Computed values

1. MgLaCuGa2 (I-4m2), (100) face, 4.3 Å thick film: SG4 density of states N(E) averaged over approximately EF ± 0.2 eV 0.863 states/eV per atom
2. Pd2AuCu3 (P4/mmm): HSE12s density of states N(E) averaged over approximately EF ± 0.2 eV 0.174 states/eV per atom
3. FePd3 (I4/mmm), (100) face, 3.8 Å thick film: HSE06 density of states N(E) averaged over approximately EF ± 0.2 eV 0.343 states/eV per atom, spin polarization around the Fermi energy -33.82 %, highest spin moment of any atom 3.791 Bohr magnetons
4. LaYNiCu (F-43m): LDA density of states N(E) averaged over approximately EF ± 0.2 eV 0.804 states/eV per atom, average electron speed at the Fermi level 3.790 10⁵ m/s
5. Ni3Ga2Al (P4/mmm), (110) face, 8.1 Å thick film: HSE06 density of states N(E) averaged over approximately EF ± 0.2 eV 0.346 states/eV per atom
6. NiAl6 (R-3), (10-10) surface, 10.5 Å film: r2SCAN+rVV10 density of states N(E) averaged over approximately EF ± 0.2 eV 0.370 states/eV per atom
7. Mg2Ru2Sn (P4/mbm), (100) face, 6.6 Å thick film: r2SCAN+SOC density of states N(E) averaged over approximately EF ± 0.2 eV 0.828 states/eV per atom
8. La2ZnIn (P4/mmm), (110) surface, 13.3 Å film: HSE12 density of states N(E) averaged over approximately EF ± 0.2 eV 0.689 states/eV per atom